Calculated properties

compound; space group; case; functional; remark; result
Li-Hf co-doped wurtzite AlN with 4.17% Li and 8.33% Hf on the cation sites; -; fully relaxed Al₄₂Hf₄Li₂N₄₈ supercell, one special quasi-random structure; HSE06; the same calculation in r2SCAN+rVV10 missed its lab check; "ordinary component of the high-frequency dielectric tensor, E ⊥ c 4.37; ε_zz^∞ (z ∥ c) 4.57"
interstitial O in amorphous In-Ga-Zn-O with an In:Ga:Zn atomic ratio of 2:3:1; -; at a site where it relaxes in charge state 0 to a peroxide ion, with O–In bonds of 2.11 and 2.17 Å on one O and 2.12 and 2.12 Å on the other; HSE06 (relaxed in HSE06); "a learned potential made the glass; not checked against measurements, and a related check on crystals missed; one site in one model; a lower form of another sort isn't counted"; "(0/−) thermodynamic transition level below the conduction band edge 1.04 eV; (−/2−) thermodynamic transition level below the conduction band edge 1.66 eV; (0/−) thermodynamic transition level above the valence band edge 1.54 eV; (−/2−) thermodynamic transition level above the valence band edge 0.92 eV"
beta-Si3N4; P63/m; Nb on Si's site, net spin 2 μB at charge -1 and 1 μB at charge -2; HISS; this method missed its lab check; "(−/2−) thermodynamic transition level above the valence band edge 5.90 eV; (−/2−) thermodynamic transition level below the conduction band edge 0.73 eV"
anatase TiO2; -; (112) film at +0.5% biaxial strain, space group C2/c, the ideal anatase cell's axes a ≤ b, single domain at 0 K and fixed strain; r²SCAN+rVV10 with PBEsol's Born charges and ε∞; this method missed its lab check; "mean static dielectric constant ε_0 48.9; out-of-plane ε(0) 49.5; static k-value in the a direction 59.3; static dielectric constant along b 59.3; static permittivity ε_c 28.1"
gaseous MoCl5(NHMe)⁻; -; doublet, anion of: pentachloro(methylamido)molybdenum; ωB97X-D3(BJ); -; "Mo partial atomic charge (Hirshfeld) 0.63 e; lowest net atomic charge on Cl from Hirshfeld population analysis -0.37 e; highest Hirshfeld charge on any Cl atom -0.27 e; Hirshfeld charge on the methylamido ligand -0.11 e; Hirshfeld spin population on the Mo atom 0.90; min. Hirshfeld spin on one Cl atom 0.00"
substitutional N on the Si site 4.5 Å below the Mo/Si-terminated (110) surface of tetragonal MoSi₂; -; off-site relaxation of N; r²SCAN+rVV10 on rescaled rev-vdW-DF2 geometries; the same calculation in rev-vdW-DF2 missed its lab check on pure metals; formation energy of substitutional N at the Si site relative to NH₃(g) − 3/2 H₂(g) and Si(s) 4.22 eV
amorphous In-Ga-Zn oxide (In:Ga:Zn = 3:1:2); -; "Zn atom (bonded to 4 O; 2.92 Å from the defect) at an O vacancy (charge +2; the missing O was bonded to 1 In, 1 Ga and 2 Zn; nearest metals Ga at 1.9 Å, In at 2.4 Å, Zn at 2.4 Å, Zn at 2.9 Å and Zn at 3.0 Å)"; r2SCAN; "such values missed their lab check; a learned potential made the glass; includes a lasting rearrangement of the glass"; "electric quadrupole interaction constant C_Q(⁶⁷Zn) 15.2 MHz; η (EFG) 0.42"
CHC adsorbate layer on the mixed Mo–N termination of β-Mo₂N(001); -; in-plane cell area 1.08 nm²; optB88-vdW//rev-vdW-DF2; not checked against measurements; "average formation energy per adsorbate at a coverage of 0.9 nm⁻², relative to gas-phase CH₄ and H₂ 2.12 eV; average formation energy per adsorbate at a coverage of 1.9 nm⁻², relative to gas-phase CH₄ and H₂ 2.17 eV; average formation energy per adsorbate at a coverage of 3.7 nm⁻², relative to gas-phase CH₄ and H₂ 2.16 eV; average formation energy per adsorbate at a coverage of 5.6 nm⁻², relative to gas-phase CH₄ and H₂ 2.20 eV; average formation energy per adsorbate at a coverage of 6.5 nm⁻², relative to gas-phase CH₄ and H₂ 2.50 eV; average formation energy per adsorbate at a coverage of 7.4 nm⁻², relative to gas-phase CH₄ and H₂ 2.71 eV"
Σ7 (312) twin boundary in B20 CoSi; -; -; PBEsol; not checked against measurements; W_sep (work of separation) 4.22 J m-2
biaxially strained (−1.5%) clean Si(001)-(2×1); -; "reaction As (second layer) + Si (top layer) → As (top layer) + Si (second layer) (direct exchange between the top two layers; the two bonded atoms swap places directly, with no adatom or vacancy to help), A = 2.29 nm² per surface cell"; rev-vdW-DF2//r²SCAN+rVV10; not checked against measurements; reaction energy ΔE -0.92 eV
gaseous propionic acid (EtCOOH); -; C atom (bonded to 2 H and 2 C), isolated molecular species; RPBE ΔSCF on r²SCAN+rVV10 geometries; -; "C 1s CEBE (vs. vacuum, calibrated to one measured line) 291.35 eV; C 1s chemical shift referenced to the carbon atom bonded to 4 H in the free CH₄ molecule 0.50 eV"
gas-phase electron-impact dissociative ionization e + CClBrI₂ → CBrI₂⁺ + Cl + 2e; -; -; PBE0-D3(BJ)//ωB97X-D3(BJ); -; thermochemical onset at 0 K 10.33 eV
dissociative electron attachment to gas-phase NCl₂ yielding Cl⁻ and NCl; -; -; PBE0-D3(BJ)//ωB97X-D3(BJ); not checked against measurements; thermochemical onset at 0 K -1.53 eV
H-transfer step from adsorbed AlH₂ to the Ru(0001) surface, AlH₂* → AlH* + H*; -; -; r²SCAN+rVV10//rev-vdW-DF2; the same calculation in rev-vdW-DF2 missed its lab check; reaction barrier measured from the adsorbed reactant 0.08 eV
amorphous 3:2:1 indium-gallium-zinc oxide; -; "O vacancy holding one H (charge 0; as H on metal; the missing O was bonded to 1 In, 1 Ga and 1 Zn; nearest metals Zn at 1.9 Å, Ga at 1.9 Å, In at 2.2 Å, Ga at 3.3 Å and Ga at 3.8 Å)"; HSE06; "not checked against measurements; a learned potential made the glass"; energy of charge state q minus the mean energy of states q−1 and q+1 (q is never stable when positive) 1.25 eV
the aqueous equilibrium [Zn(H2O)6]²⁺ + H2P2O7²⁻ ⇌ [Zn(H2P2O7)(H2O)4] + 2 H2O; -; ligand, in any protonation state: pyrophosphate; r²SCAN-D4/SMD//B3LYP-D4 with no outer waters; "the same calculation in ωB97M-V/SMD missed its lab check; the method's mean absolute error on like measurements is 8.8 log units"; log K for binding at 25 °C 12.2
adsorbed CCCHCHCC on Si–Ti-terminated C54-TiSi₂(131) (lattice constants ordered a < b < c); -; -; rev-vdW-DF2; -; "net atoms-in-molecules (AIM) charge of the adsorbate -4.17 e; adsorption-induced work function change at a coverage of one adsorbate per 1.11 nm² 0.18 eV; maximum harmonic vibrational wavenumber of the adsorbate 3043 cm^-1"
alpha-Al₂O₃; -; Hᵢ-C_{O} complex, charge +3, C1 symmetry, local vibrational mode: the 2nd highest of 4, a bend or wag of H across its bond to C; r2SCAN; -; "Δω_harm (H→D at the defect) -412.0 cm^-1; ν(H)/ν(D) (harmonic, H → D at the defect) 1.334; harmonic isotope shift ν(¹³C) − ν(¹²C) for substitution of the defect C atom -5.0 cm^-1"
WN; Pm-3m; interstitial Al; r2SCAN; -; "q_Bader(Al) 2.55 e; μ(Al) 0.0 μ_B; defect relaxation volume 7.5 Å3; closest Al-N contact 1.96 Å"
dissociative electron attachment to gas-phase AsHBr yielding Br⁻ and AsH; -; -; B2GP-PLYP-D3(BJ)//ωB97X-D3(BJ); not checked against measurements; thermochemical onset at 0 K -0.66 eV
a-In-Ga-O (cation ratio In:Ga = 3:1); -; "In atom (bonded to 6 O; 2.88 Å from the defect) at interstitial H (charge -1; as a hydroxyl; nearest metals In at 2.4 Å, In at 2.5 Å, In at 2.6 Å, Ga at 2.9 Å and In at 2.9 Å)"; r2SCAN; "such values missed their lab check, which had only other elements; a learned potential made the glass; it may ionize in a larger cell; metals trap two of the electrons, and in HSE06 such forms are almost never as stable as charge +1"; "¹¹⁵In quadrupole coupling C_Q (eQV_zz/h) 121 MHz; η (EFG) 0.80"
Hf-doped Ti(0001) (one substitutional dopant, site 4.5 Å below the surface); -; -; rev-vdW-DF2; magnetic, but relaxed without spin; "Hf height above the topmost atoms of the clean surface -4.49 Å; off-centre displacement of the hafnium atom 0.03 Å; distance from the hafnium atom to its nearest titanium neighbor 2.91 Å; partial charge on Hf from Bader analysis -0.74 e; largest host-lattice atomic displacement u_max 0.10 Å"
gaseous RuBr3; -; name: ruthenium tribromide; ωB97M-V//ωB97X-D3(BJ); a ground state's spin is unsure; E(cation, optimized) − E(cation, neutral geometry) -0.11 eV
the reaction Si2Cl6* → SiCl2SiCl3* + Cl* on Ni-terminated δ-Ni2Si(100) (axes b < a < c); -; -; harmonic transition-state theory on RPBE//rev-vdW-DF2; "the saddle is mainly another motion than the bond's breaking; the reactant is unbound in this method, so this means little"; "log₁₀ of the forward rate constant k_f (s⁻¹) at 200 °C 7.6; log₁₀ of the forward rate constant k_f (s⁻¹) at 300 °C 8.4; log₁₀ of the forward rate constant k_f (s⁻¹) at 400 °C 9.0"
monoclinic ZrO₂(1̄11) hydroxylated to 4.5 bridged OH groups/nm²; -; "surface Zr atom (bonded to 7 O, and to O of the adsorbate; 1.5 Å below the adsorbate-free surface's top heavy atom) beside reacted tBuCOOH (split into C5H9O2 (on Zr) and H (on O)), adsorbed at a surface density of 0.75 × 10¹⁴ per cm²"; PBEsol ΔSCF on r²SCAN+rVV10 geometries; "its lab check passed, but had no case like this; its calibration, in a metal, may not carry over; other products may be lower; less sure for a transition metal in a compound"; binding energy E_b of the zirconium 3d5/2 level with respect to the vacuum level of the surface without adsorbates (calibrated to one measured line) 186.30 eV
β-Ga2O3; C2/m; interstitial O next to interstitial O, charge -2, Ci symmetry, atom: the other of the defect's two O, with 1 O and 2 Ga as neighbours; r2SCAN; -; "largest principal self-force constant with all other atoms frozen 38.5 eV/Å²; on-site IFC (intermediate axis, other atoms fixed) 22.4 eV/Å²; on-site force constant along the softest direction (all other atoms fixed) 4.46 eV/Å²"
gaseous Mo(CO)4(SMe2); -; name: tetracarbonyl(dimethyl sulfide)molybdenum; ωB97X-D3(BJ); -; largest C–Mo–S bond angle 172 °
bare molybdenum(110) versus amorphous SiO₂, OH coverage 4.1 nm⁻²; -; "initial uptake of MoO2Cl2 after the inhibitor (diethylamino)trimethylsilane (100 Pa; a layer with a one-molecule gap in each cell wherever it stays), precursor pressure at the surface 10 Pa"; transition-state theory on r²SCAN+rVV10 (no better than guessing on published processes); "this method missed its lab check on sticking probabilities; first steps on ideal surfaces, not a film's selectivity; one patch of a glass that a learned potential made; the slab has a lower form; this approach missed its lab check on selectivity; uptake on Mo(110) may be too high"; log10[uptake rate on Mo(110) / uptake rate on SiO₂] at 250 °C 6.3
Ta₃N₅; #63; B_{Ta}, occupying 8f with 6 N neighbours at an average 2.09 Å; DD-RSH-CAM; this charge state isn't settled; "nearest-neighbor B-N distance (charge state +4) 1.45 Å; Δr(B) from the lattice site, q = +4 1.07 Å; nearest-neighbor B-N distance (charge state -2) 1.46 Å; Δr(B) from the lattice site, q = -2 1.04 Å"
CH₃C(CH₃)NH adsorbed on (101̄1)-oriented ε-TaN terminated by nitrogen atoms; -; -; detailed balance with unit sticking on rev-vdW-DF2; this method missed its lab check on binding energies; "log10(k_d/s⁻¹) for desorption at 200 °C -12.8; log10(k_d/s⁻¹) for desorption at 300 °C -7.3; log10(k_d/s⁻¹) for desorption at 400 °C -3.5"
clean p(2×2) Ge(100) with tilted (buckled) surface dimers and adsorbed SiH₄; -; coverage 0.78 × 10¹⁴ cm⁻², molecular state; RPBE-D3//r²SCAN+rVV10; the same calculation in r2SCAN+rVV10 missed its lab check; electronic adsorption energy ΔE_ads, exothermic negative -0.19 eV
baddeleyite-type HfO₂; -; Hᵢ-N_{O} complex, q = 0, 3-coordinate O site, point group C1; PBEsol at r²SCAN's lattice; -; "d(H···O) from the defect H to the closest acceptor it faces 2.106 Å; nitrogen–hydrogen bond distance in the defect center 1.039 Å"